First-principles data

According to LAK on r²SCAN geometries, the 12 Zn atoms in amorphous oxide of Ga and Zn in the atomic ratio 5:1 (melt-quench model no. 6, without defects) (remark: such values missed their lab check; a learned potential made the glass) has a mean size of the quadrupole coupling C_Q of ⁶⁷Zn (over all) of 20.1 MHz, a mean size of the quadrupole coupling C_Q of ⁶⁷Zn (over the 6 bonded to 4 O) of 17.5 MHz and a mean size of the quadrupole coupling C_Q of ⁶⁷Zn (over the 4 bonded to 5 O) of 22.0 MHz.